Compound  Case  Functional  Remark  Result
CH$_{3}$OH(a) → CH$_{2}$OH(a) + H(a) on NiSi(111)-Ni/Si  -  RPBE//rev-vdW-DF2  not checked against measurements  reaction energy at infinite separation of the adsorbed species -0.34 eV
reaction Ru(C2H5)Cp(CO)2* + O* → Ru(CH3CH)Cp(CO)2* + OH* on Ru(10-11)  -  optB88-vdW//rev-vdW-DF2  this method puts whole depositions too far uphill  reaction energy at infinite separation of the adsorbed species -0.71 eV
BH(a) → B(a) + H(a) on the Mo(110) surface predosed with chlorine to a coverage of 8.9 atoms/nm²  periodic surface cell of 1.12 square nanometres  rev-vdW-DF2  not checked against measurements; the surface itself rearranges; the layer rearranges into a higher form than its reference, and a lower one may exist; an adsorbed atom has sunk below the surface  reaction energy at infinite separation of the adsorbed species 0.39 eV
elementary step RhHCl2* + H* → RhCl2* + H2* on Rh(111)  -  rev-vdW-DF2  this method puts whole depositions too far uphill  reaction energy at infinite separation of the adsorbed species 0.43 eV
otherwise clean Si(001)-2×1  reaction GeH2* → GeH* + H* (decomposition of an adsorbed fragment; the group's H moves to a surface Si atom that is bonded to its site) bridging neighbouring atoms of two dimers in one row (Si and Si), 2.36 nm² cell  HSE06-D3(BJ)//r2SCAN+rVV10  not checked against measurements; a state with two lone dangling bonds may have a lower, spin-polarized form  reaction energy -0.03 eV
CHCHO(a) → C$_{2}$H$_{2}$(a) + O(a) on the Ir(211) facet  -  optB88-vdW//rev-vdW-DF2  not checked against measurements  reaction energy at infinite separation of the adsorbed species -0.54 eV
amorphous SiO$_{2}$ surface with an OH density of 4.1 nm⁻²  reaction O-H* + Hf(NMe2)4 → O-Hf(NMe2)3* + HNMe2 (Hf(NMe2)4 = tetrakis(dimethylamido)hafnium) at a full inhibitor layer of tris(dimethylamino)(methyl)silane (bound by SiMe(NMe2)3 + H* → SiC5H15N2* + C2H7N; 1.4 per nm²), less one molecule per cell,, 1.45 nm² periodic slab model  optB88-vdW//r2SCAN+rVV10  not checked against measurements; one patch of a glass that a learned potential made; other bonds change too; the slab has a lower form  ΔE$_{rxn}$ (separated reactants → adsorbed products) -3.22 eV; reaction energy from the separated reactants to the separated products -2.41 eV
surface reaction Mo(NH$_{3}$)F$_{4}$(ads) → MoF$_{4}$(ads) + NH$_{3}$(ads) on Mo/N-terminated β-Mo$_{2}$N(001)  -  rev-vdW-DF2  this method puts whole depositions too far uphill; the program warned about an electronic state  reaction energy at infinite separation of the adsorbed species -0.08 eV
amorphous HfO$_{2}$ surface with an OH density of 6.7 nm⁻²  reaction [C4H9O3P]H* + MoO2Cl2 → [C4H9O3P]MoO2Cl* + HCl at a full inhibitor layer of butylphosphonic acid (bound by BuPO3H2 + OH* → PC4H10O3* + H2O; 3.3 per nm²), 1.19 nm² periodic slab model  ωB97M-V//r2SCAN+rVV10  not checked against measurements; one patch of a glass that a learned potential made; the separated products may be too high  reaction energy from the separated reactants to the separated products -0.23 eV
bare tungsten(110)  reaction MoO2Cl2 → MoO2Cl* + Cl* at a full inhibitor layer of acetic acid (bound by AcOH → C2H3O2* + ½ H2; 7.4 per nm²), less one molecule per cell,, 1.48 nm² periodic slab model  r2SCAN+rVV10  not checked against measurements; a product has no bond to the surface, and might desorb; the inhibitors move aside, over an unknown barrier  ΔE$_{rxn}$ (separated reactants → adsorbed products) 0.17 eV
the reaction Al(CH3)(Cp)* → Al(Cp)* + CH3* on Al/Ni-terminated NiAl(110)  -  rev-vdW-DF2  this method puts whole depositions too far uphill  reaction energy at infinite separation of the adsorbed species -0.10 eV
the reaction Me-amd* → CH3NC(CH2)NCH3* + H* on Si-terminated MnP-type RhSi(011) (axes b < a < c)  Me-amd: N,N'-dimethylacetamidinate  optB88-vdW//rev-vdW-DF2  not checked against measurements  reaction energy at infinite separation of the adsorbed species 0.67 eV